[r2SCAN] Cs6MgTl6Ge6 (R-3, No. 148), (4-1-32) surface (remark: perhaps lowered by a distortion): γ_surf = 0.21 J m-2